Computed values

According to DFT-r2SCAN, an O vacancy in the interfacial region of orthorhombic HfO2(100) on amorphous SiO2 (3.0 Å from interface 1 on the orthorhombic HfO2 side, site coordinated by 4 Hf) (remark: one site in one model; the same calculation in HSE06 missed its lab check) has a transition level above valence band of orthorhombic HfO2 (+2/+1) of 3.27 eV, a transition level above valence band of orthorhombic HfO2 (+1/0) of 3.41 eV and a transition level above valence band of orthorhombic HfO2 (0/-2) of 4.52 eV. According to rev-vdW-DF2, surface AlH(CH3)2 splitting into AlH(CH3) and CH3, all adsorbed, on Al/Sc-terminated Al3Sc(111) precovered with 2.5 acac per nm² (2.03 nm² cell, acac: acetylacetonate) (remark: this method puts whole depositions too far uphill) has a reaction energy (each species adsorbed separately) of -0.50 eV. According to r2SCAN + T-matrix and Boltzmann transport, Na on Ga's site in wurtzite GaN [P63mc] (charge +1, 3 unpaired electrons, no free-carrier scattering, 1e20 defects/cm³) (remark: this method missed its lab check on dopants that give free carriers; the defect's scattering is probably a little low; leaves out scattering by the defect's spin or reorientation; the change in the bonds probably reaches beyond the atoms calculated; sensitive to a small gap between the defect's levels) has a lattice thermal conductivity at 300 K (perpendicular to c) of 83.8 W/(m K) and a lattice thermal conductivity at 300 K (along c) of 84.3 W/(m K). According to transition-state theory on rev-vdW-DF2//r2SCAN+rVV10, the etch step *ZnF + HF(g) → *ZnF-F + H (on 1 O), where F is shared with Zn and Zn (HF splitting its H-F bond) on wurtzite-structure ZnO(0001) fluorinated with 5.6 bridging F/nm² (initial Zn coordination: O at 1.93, O at 1.93, O at 1.94, F at 2.07 Å, lateral cell area 1.08 nm²) (remark: not checked against measurements; a barrierless path may exist; the polar slab has an unscreened field) has a log10 of the rate of crossing the barrier in s⁻¹ (from the gas at 1 Torr, per free site, 250 °C) of -0.5, a log10 of the rate of crossing the barrier in s⁻¹ (from the gas at 1 Torr, per free site, 600 °C) of 0.9, a log10 of the rate constant of crossing the barrier in s⁻¹ (from the adsorbed state, 25 °C) of -7.7, a log10 of the rate constant of crossing the barrier in s⁻¹ (from the adsorbed state, 250 °C) of 1.2 and a log10 of the rate constant of crossing the barrier in s⁻¹ (from the adsorbed state, 600 °C) of 6.0. At the r2SCAN+rVV10 level, one HCl molecule in standard-density a-SiO2 network prepared by the bond-switch technique (lowest-energy site in one cell, centered 3.19 Å from the nearest atom of the pristine glass, shortest contact H–O 1.95 Å) (remark: not checked against measurements; the glass is a bond-switching model) shows a solution energy (from the free gas, negative if bound) of -0.44 eV and a zero-point correction to the solution energy of 0.05 eV. At the PBEsol ΔSCF on r2SCAN+rVV10 geometries level, a Si atom (in H7NSi3; bonded to 3 H and N) of reacted trisilylamine (split into H8NSi3 (on Hf and O) and H (on Hf)) on clean m-HfO2(001) (adsorption density 0.95 nm⁻²) (remark: not checked against measurements; the surface is metastable, as it has a lower form; other products may be lower) shows a core-level Si 2p3/2 binding-energy shift (relative to Si bonded to 3 H and N in gaseous SiH3(NSi2H6)) of -0.78 eV. According to HSE06-D3(BJ)//r2SCAN+rVV10, the reaction N-H* + Mg(EtCp)2 → N-Mg(EtCp)* + EtCpH (first ligand exchange) on β-Si3N4(0001) with 6.0 NH2 and 6.0 NH per nm² (1.50 nm² cell) (remark: not checked against measurements; includes a rearrangement after desorption) has a desorption energy of the gaseous product of -0.03 eV. At the r2SCAN + transition-state theory with a kT/h prefactor level, a near-interface Si dangling bond with Si-Ge, Si-O and Si-Si back bonds in the stack of SiO2 on Si0.5Ge0.5(001) biaxially strained to match Si (0.7 Å into the Si0.5Ge0.5 from interface 2, total charge 0, reaction: Si-H → bare Si + H on a nearby anion) (remark: one path at one site in one model; the same calculation in HSE06 missed its lab check) shows a log10 of the zero-point-corrected forward rate per second (at 125 °C) of -26.5, a log10 of the zero-point-corrected forward rate per second (at 400 °C) of -10.1, a log10 of the zero-point-corrected reverse rate per second (at 125 °C) of 8.1 and a log10 of the zero-point-corrected reverse rate per second (at 400 °C) of 10.3. According to HSE06 (partly with r2SCAN force constants) + T-matrix, the magnesium interstitial (Mg_i) in alpha-Al2O3 (q = +2) (remark: not checked against measurements; the defect's scattering is probably a little low; a charged defect's resonance can depend on the cell's size) has a lowest resonant phonon-scattering frequency (sharp or broad, from the scattering phase shifts) of 7.3 THz. At the r2SCAN on HSE06 geometries level, a chlorine atom occupying an oxygen lattice site adjacent to a niobium atom occupying a zirconium lattice site (Cl_O–Nb_Zr) in m-ZrO2 (charge 0, spin 1, on the O site with 3 Zr at a mean 2.09 Å, about C1 symmetry, nucleus: O with 1 Nb at 2.11 Å and 3 Zr at 2.14 to 2.26 Å, 2.11 Å from the atom with the most spin) (remark: in a test radical the isotropic part was over 25% off the all-electron value) shows an isotropic ¹⁷O hyperfine coupling a of -3.29 MHz and an axial ¹⁷O hyperfine coupling b (A∥ = a + 2b) of -2.75 MHz. At the ωB97M-V/SMD//B3LYP-D4 level, the third stable intermediate on the aqueous HF2⁻ pathway for Si-Ge bond breaking in Si(OH)F2-GeH3 as a cluster model of SiGe (3 further explicit waters, etchant at 1 mol/L, associative path; at this point: with the bond broken and a new group on the center) shows an intrinsic atomic orbital charge on the central Si of 2.08 e and an intrinsic atomic orbital charge on the leaving Ge of -0.37 e. According to harmonic transition-state theory on r2SCAN+rVV10//rev-vdW-DF2, the surface reaction CH3CH2I_ads → C2H5_ads + I_ads on Ru(0001) with 9.8 × 10¹⁴ cm⁻² of preadsorbed O (surface cell area 1.02 nm²) (remark: the same calculation in rev-vdW-DF2 missed its lab check on clean surfaces' barriers; a structure isn't fully relaxed) has a log10 of the forward rate constant in s⁻¹ (200 °C) of 8.6, a log10 of the forward rate constant in s⁻¹ (300 °C) of 9.5 and a log10 of the forward rate constant in s⁻¹ (400 °C) of 10.1. At the DFT-r2SCAN level, Ta substituting for Si at the C-core basal-plane 90° Shockley partial in hexagonal SiC [P6_3mc] (4H polytype, Burgers vector 1/3⟨1-100⟩, line along ⟨11-20⟩, glide plane (0001), core structure: glide set, with the double-period reconstruction, one defect per 12.3 Å of line) (remark: this method missed its lab check in Si; an electronic state is unsure) shows a binding energy to the dislocation (positive if they attract, Fermi level 0.48 eV above the valence band) of 0.86 eV and a binding energy to the dislocation (positive if they attract, Fermi level 2.4 eV above the valence band) of 3.25 eV. At the r2SCAN ΔSCF level, a Ta atom (bonded to 1 H at 1.91 Å, 5 N at 2.08 to 2.48 Å and 1 Ta at 2.84 Å; bonded to the added H; in the electrode's outer plane) at interstitial H (1.8 Å into the monoclinic HfO2(001) from the electrode's outer plane) in a stack of TaN(001)/m-HfO2(001)/TaN(001) MIM structure (remark: atoms' shifts narrowly missed their lab check; one small model of the interface; the stack has a lower, rebuilt form) shows a difference of the Ta 4f binding energy from that of gaseous TaF5 (the solid's counted from the Fermi level, and the gas's from the vacuum level) of -11.86 eV and a core-level Ta 4f binding-energy shift (relative to the mean line inside the electrode without the defect) of 0.08 eV. According to DFT-r2SCAN, GaAs (F-43m) at a substitutional Y doping level of 6.9×10²⁰ cm⁻³ (Ga-site dopant fraction x = 3.12%) (neutral dopants arranged periodically, cell fixed to the undoped r2SCAN cell) has a mean linear lattice strain if the cell were freed of 0.501 % and a linear lattice strain per dopant density of 7.30 Å³. At the ωB97X-D3(BJ) level, the encounter complex for gas-phase conversion of AlF3 and SiH(CH3)3 into AlHF2 and SiF(CH3)3 by ligand exchange (multiplicity: singlet) shows a Al-F distance (bond that the reaction breaks) of 1.66 Å, a Al-F Mayer bond order (bond that the reaction breaks) of 1.03, a Si-H distance (bond that the reaction breaks) of 1.55 Å, a Si-H Mayer bond order (bond that the reaction breaks) of 0.64, a Al-H distance (bond that the reaction forms) of 1.78 Å and a Al-H Mayer bond order (bond that the reaction forms) of 0.31.